formula & symmetry & case & method & remark & result \\
\hline
Sc$_2$SbS & Pnma, #62 & (100) face, d$_{slab}$ = 9.9 Å & DFT-r2SCAN & - & density of states within about 0.2 eV of the Fermi level 0.487 states/eV per atom \\
Fe & Fm$\bar{3}$m, #225 & - & HISS & doubtful & net spin moment of the cell 77.6 μB \\
ordered TaW$_{0.5}$Mo$_{0.5}$ & P4mm, #99 & (110) face, d$_{slab}$ = 9.0 Å & DFT-r2SCAN & - & density of states within about 0.2 eV of the Fermi level 0.872 states/eV per atom \\
Ag$_2$SiS$_3$ & Cmc2$_1$, #36 & - & DFT-PBEsol & - & onset of strong absorption (10 per μm) 2.306 eV; reflectance at 589 nm 28.60 %; refractive index at 589 nm 3.277; extinction coefficient at 589 nm 0.256; refractive index at 193 nm 2.114; extinction coefficient at 193 nm 1.711 \\
ordered W$_{0.6}$Mo$_{0.4}$S$_{1.4}$Se$_{0.6}$ & Cm, #8 & two-dimensional crystal, 2 ML & DFT-r2SCAN & - & mean electron effective mass 0.41 m_e \\
PdMoTa$_2$ & P4/mmm, #123 & (110) face, d$_{slab}$ = 9.1 Å & DFT-r2SCAN & - & work function 4.6 eV \\
CuLuO$_2$ & R$\bar{3}$m, #166 & - & DFT-HSE06 & - & computed widest gap near the Fermi level 3.918 eV; computed gap between filled and empty levels 3.918 eV \\
PdNiY$_2$As$_2$ & Pmc2$_1$, #26 & - & DFT-PBEsol & doubtful: the cell and its end members may not have kept one structure & energy of mixing from YPdAs and YNiAs in the Pnma structure 30.38 meV/atom \\
WMoS4 & Cm & Nb substituting for Mo (site 1 of 2), 1 in 6 & r2SCAN+D3(BJ) & - & computed gap between filled and empty levels 0.000 eV \\
Be2GeSiP4 & I-4 & - & DFT-r2SCAN & - & hole mass (harmonic mean over directions) 0.286 m_e; shear modulus (Hill average) 73.71 GPa; Young's modulus (Hill average) 175.9 GPa; elastic constant C11 168.8 GPa; elastic constant C12 57.64 GPa; elastic constant C13 58.64 GPa \\
Fe$_2$BaSi$_2$ & I4/mmm, #139 & (101) face, d$_{slab}$ = 11.4 Å & BEEF-vdW & - & work function 4.2 eV \\
AsP5Te6 & Cm & - & r2SCAN+D3(BJ) & doubtful: the cells may differ in a second way, such as a distortion that only some of them made, so their differences needn't come from the stated change & density of states within about 0.4 eV of the Fermi level 0.220 states/eV per atom \\